compound & system & theory & remark & result \\
\hline
methylated amorphous SiO2 (a model of SiOCH), with 2.8 Si-CH3 and 1.4 OH per nm², carrying the product of O-H* + CoCp2 → O-Co(C5H5)* + CpH & reaction Co(C5H5)* + H2 → CoH* + CpH, 1.45 nm² cell, gas at 10 Pa & transition-state theory on ωB97M-V//r²SCAN+rVV10 & not checked against measurements; one patch of a glass that a learned potential made; the precursor's own reaction is doubtful; the slab may have a lower form & Arrhenius activation energy for desorption of the gaseous product at 250 °C 0.91 eV; log10 k in s⁻¹ for the product desorption step at 250 °C 9.4 \\
amorphous HfO2 with 6.7 OH per nm² & reaction O-H* + GaCl3 → O-GaCl2* + HCl at a full inhibitor layer of aniline (bound by aniline + OH* → C6H6N* + H2O; 4.2 per nm²), 1.19 nm² cell & r²SCAN+rVV10 & one patch of a glass that a learned potential made & length of the reacting H–Cl bond in the transition-state structure 1.33 Å; length of the reacting Ga–O bond in the transition-state structure 1.94 Å; length of the reacting O–H bond in the transition-state structure 1.82 Å; length of the reacting Ga–Cl bond in the transition-state structure 2.70 Å \\